{"compound": "Cd2ZnS3", "space_group": "P63mc", "method": "HSE06", "calculated minimum direct band gap [eV]": 2.391}
{"compound": "AlB2PAs2", "space_group": "Imm2", "method": "GW (G0W0@PBEsol)", "calculated minimum direct band gap [eV]": 1.880}
{"compound": "AuAsTe", "space_group": "Cm", "system": "(0 1 0) slab, 6.0 Å film", "method": "HSE03+SOC", "calculated minimum direct band gap [eV]": 0.461}
{"compound": "SiTe2", "space_group": "P21/c", "system": "sheet, 2 layers", "method": "HSE06+D3", "calculated minimum direct band gap [eV]": 2.119}
{"compound": "BeTlCl3", "space_group": "C2/m", "method": "WC", "calculated minimum direct band gap [eV]": 4.269}
{"compound": "Hg5SeTe4", "space_group": "I-4", "system": "(100) surface, 15.3 Å film", "method": "PBEsol", "calculated minimum direct band gap [eV]": 0.495}
{"compound": "ordered Cs0.2K0.8H", "space_group": "C2/m", "system": "(1 0 0) slab, 11.7 Å film", "method": "HSE06", "calculated minimum direct band gap [eV]": 3.665}
{"compound": "BaAl2S4", "space_group": "P4/nbm", "system": "(100) surface, 11.5 Å film", "method": "HSE06", "calculated minimum direct band gap [eV]": 4.476, "measured": "bulk BaAl2S4 (cubic, Pa-3): band gap = 4.1 eV"}
{"compound": "AcOBr", "space_group": "P4/nmm", "system": "(1 0 0) slab, 4.3 Å film", "method": "r²SCAN", "calculated minimum direct band gap [eV]": 4.786}
{"compound": "ordered AlP0.4As0.4Sb0.2", "space_group": "Cm", "method": "HSE06", "calculated minimum direct band gap [eV]": 1.632}
{"compound": "CdGeTeO6", "space_group": "P312", "system": "(11-20) surface, 5.1 Å film", "method": "r2SCAN+rVV10", "calculated minimum direct band gap [eV]": 1.595}
{"compound": "SrCaZnP2", "space_group": "Cmc21", "system": "(0 1 0) slab, 8.0 Å film", "method": "HSE03", "calculated minimum direct band gap [eV]": 0.964}